First-principles data

RhCoIr2Ba2B4 [C222, No. 21] was studied in optB88-vdW, where its cell volume per atom equals 17.1 Å^3/atom. Ir2HfLa [P4/mmm, No. 123] was studied in r2SCAN, where its density of states N(E) averaged over approximately EF ± 0.2 eV equals 0.771 states/eV per atom, its ⟨vF⟩ equals 3.542 10⁵ m/s, its Drude plasma energy ħω_p averaged over directions equals 4.986 eV, its ab-plane unscreened plasma frequency equals 5.041 eV, its intraband plasma frequency ωp (E ∥ c) equals 4.873 eV and its ρ × λ (directional average) equals 10.55 10⁻¹⁶ Ω m².